First-principles data

Formula; Case; Method; Remark; Result
α-cristobalite SiO2(101) with 4.9 single silanols per nm²; "reaction O-SiH3* + N2O → O-SiH2(OH)* + N2 (oxidant's insertion; following O-H* + SiH3(NiPr2) → O-SiH3* + HNiPr2; the grafted Si is bonded to one O of the surface), 1.63 nm² cell"; RPBE//r2SCAN+rVV10; not checked against measurements; "adsorption energy before reaction (negative if bound) 0.06 eV; E(separated products) − E(separated reactants) -3.65 eV; reaction energy from separated reactants to separated products, best site found -3.80 eV; reaction energy excluding product desorption (separated reactants to adsorbed products) -3.54 eV; desorption energy of the gas-phase product -0.11 eV"
otherwise H-passivated 4H-SiC (000-1) surface; reaction H(g) + SiH3* → SiH2* + H2(g) (abstraction by a radical) at a surface C atom, one C neighbour carrying H, 0.98 nm² slab cell; HSE06-D3(BJ)//r2SCAN+rVV10 with a ωB97M-V cluster correction; not checked against measurements; "reactant adsorption energy (negative if bound) -0.02 eV; net energy change from isolated reactants to isolated products -0.54 eV; energy change on going from infinitely separated reactants to surface-bound products, before any desorb -0.59 eV; E_des of the gas-phase product 0.05 eV"
clean Si(001)-2×1; reaction SiH4(g) → SiH3* + H* (dissociative adsorption) at neighbouring atoms of two dimers in one row (bare Ge and bare Ge), 2.36 nm² cell; r2SCAN+rVV10; not checked against measurements; adsorption energy before reaction (negative if bound) -0.36 eV
H-covered Si(111) with one adatom bound to each topmost Si; etch step (*Si)GeH3 + H(g) → *Si• + GeH4(g) (H• breaking the last Ge-Si back bond, from the Ge side), in-plane cell area of 1.15 nm²; r2SCAN+rVV10; not checked against measurements; "reactant adsorption energy (negative if bound) -0.06 eV; net energy change from isolated reactants to isolated products -0.83 eV; final-state energy relative to the separated reactants (products still adsorbed) -1.01 eV; desorption energy E_des of the volatile product 0.18 eV"
OH/NH-terminated β-Si3N4(0001) (6.0 OH/nm², 6.0 NH/nm²); etch step (*N)2(*NH)SiF + HCl(g) → (*N)2SiClF···*NH2 (HCl adding across the Si-N back bond (to *NH)), in-plane cell area of 1.50 nm²; rev-vdW-DF2//r2SCAN+rVV10; "not checked against measurements; the surface is metastable, as it has a lower form"; "reactant adsorption energy (negative if bound) -0.22 eV; ΔE (separated reactants → product) 0.79 eV"
bare α-Al2O3(0001); reaction AlMe3 → AlMe2* + Me* (dissociative adsorption), simulation cell of area 1.37 nm²; HSE06-D3(BJ)//r2SCAN+rVV10; not checked against measurements; "reactant adsorption energy (negative if bound) -4.00 eV; reaction energy (from the separated reactants to the product, at the best site found) -4.13 eV"
mixed SH- and H-terminated Ge(100)-(2×1), one of each on every dimer, SH all on one side of the dimer row; reaction S-H* + HfCl4 → S-HfCl3* + HCl (first ligand exchange), surface supercell of 1.28 nm²; r2SCAN+rVV10; not checked against measurements; "adsorption energy before reaction (negative if bound) -0.92 eV; E(separated products) − E(separated reactants) 0.14 eV; reaction energy from separated reactants to separated products, best site found 0.06 eV; reaction energy excluding product desorption (separated reactants to adsorbed products) -0.12 eV; desorption energy of the gas-phase product 0.26 eV"